First-principles data

HSE06-D3//r2SCAN+rVV10 run on HCOOH adsorbed on hydroxylated monoclinic HfO2(-111), with 2.3 terminal OH and 2.3 bridging OH per nm², coverage 0.76 per nm², reacted: split into CHO2 (on Hf) and H (on O), 1 O-H bond opened (remark: not checked against measurements; other products may be lower) finished: reactive adsorption energy from the gas (negative if exothermic) = -2.37 eV
r2SCAN ΔSCF on r2SCAN+rVV10 geometries run on bare RuAl(110), surface Ru atom (bonded to 6 Al and 4 Ru, and to Br of the adsorbate; 0.1 Å above the adsorbate-free surface's top heavy atom; one of 2 alike) beside reacted HBr (split into Br (on Al and Ru) and H (on Ru)), coverage 1.00 per nm² (remark: its lab check passed, but had no case like this; its calibration, in a metal, may not carry over; other products may be lower) finished: core-level Ru 3d5/2 binding energy (from the Fermi level, calibrated to one measured line) = 278.69 eV
PBEsol run on coincidence interface of Al(111) with Al-terminated α-Al2O3(0001), commensurate 3:1 interface supercell, rotated 30°, Al2O3 strained 2.8%/2.8% (remark: not checked against measurements; an idealized interface) finished: work of cleaving inside the Al, leaving its interfacial layer attached = 1.88 J/m²
ωB97M(2) with measured sublimation enthalpies and rev-vdW-DF2's formation energy of the solid run on the reaction 2 Ru(dmbd)(CO)3(g) + 3 SiH4(g) → Ru2Si3(s) + 6 C2H2(g) + 6 CO(g) + 10 H2(g), dmbd: 2,3-dimethylbutadiene (remark: the same calculation in ωB97M-V missed its lab check) finished: reaction enthalpy at 298 K = 14.76 eV
TASK on r2SCAN geometries run on P6_3mc ZnO with a substitutional F_O concentration of 5.9×10²⁰ cm⁻³ (1.39% of O sites), periodically doped with neutral impurities, r2SCAN cell parameters from before doping, excluding SOC (remark: not checked against measurements) finished: shift on doping of the lowest level into which the valence band edge splits = -0.264 eV, spectral weight of the lowest level into which the valence band edge splits = 10 %, shift on doping of the second-lowest level into which the valence band edge splits = 0.013 eV, spectral weight of the second-lowest level into which the valence band edge splits = 87 %
r2SCAN-D4//ωB97X-D3(BJ) run on formation of the AsH3⁺/NbCl5⁻ ion pair in electron collisions with free NbCl5(AsH3) molecules (remark: not checked against measurements) finished: thermochemical threshold energy at 0 K = 7.12 eV
r2SCAN+rVV10 run on standard-density a-SiO2 network prepared by the bond-switch technique, one CO2 molecule, closest guest–host pair C···O at 2.44 Å, in one cell's bottleneck, bounded by a ring of 8 Si plus 8 O and centred 2.11 Å from the nearest atom of the glass without the guest (remark: not checked against measurements; the glass is a bond-switching model) finished: barrier to permeation (highest point of the easiest path through the glass, relative to the free gas) = 0.73 eV, barrier to diffusion (highest point of the easiest path through the glass, relative to the lowest site) = 1.20 eV, zero-point correction to the barrier to permeation = 0.04 eV
rev-vdW-DF2//r2SCAN+rVV10 run on Si(100)-(2×1), with one H on each dimer atom, etch step (*Si)2SiF2 + HF(g) → (*Si)SiF3 + *SiH (HF breaking the Si-Si back bond; once the site has reacted with 1 HF), 1.18 nm² cell (remark: r2SCAN+rVV10 missed its lab check on barriers) finished: activation barrier (from the adsorbed state) = 1.45 eV, transition-state energy (relative to the separated reactants) = 1.20 eV, reverse barrier = 2.30 eV
r²SCAN run on wurtzite AlN with Mg on 16.7% of the cation sites and Hf on 16.7% of the cation sites, stress-free, one quasi-random Al32Mg8Hf8N48 cell, single domain (remark: the same calculation in r2SCAN+rVV10 missed its lab check) finished: piezoelectric constant d33 = 15.4 pm/V, piezoelectric constant d31 = -5.5 pm/V, piezoelectric constant d15 = -2.7 pm/V, piezoelectric constant d33,f of a clamped film (along c) = 9.74 pm/V
r2SCAN + harmonic transition-state theory run on hexagonal TaN (P-62m), O diffusing interstitially, oxygen substitutes for and ejects a lattice nitrogen atom during migration, along [001], where diffusion is fastest, exposed to O2 gas at 1 bar, hypothetical dilute solid solution with no compound formed (remark: not checked against measurements; a lower path may have been missed; beyond the dilute limit, so only a formal value) finished: log10 of the permeability in atoms/(m s) (100 °C) = -17.6, log10 of the permeability in atoms/(m s) (400 °C) = -1.6, log10 of the permeability in atoms/(m s) (800 °C) = 5.9
HSE06 on r2SCAN geometries run on In-Ga-Zn oxide (amorphous, 3:1:1 metal atomic ratio), O atom (bonded to 4 In; 3.09 Å from the defect) at interstitial H (charge +1; as a hydroxyl; nearest metals In at 2.6 Å, In at 2.7 Å, In at 2.8 Å, Ga at 2.8 Å and In at 3.0 Å) (remark: such values missed their lab check; a learned potential made the glass; the sign means little, as η is near 1) finished: quadrupole coupling C_Q of ¹⁷O = 1.00 MHz
CCSD(T)//ωB97X-D3(BJ) run on the gas-phase dissociative ionization e⁻ + BCl(NMe3) → BCl + NMe3⁺ + 2 e⁻ (remark: not checked against measurements) finished: thermochemical threshold energy at 0 K = 8.36 eV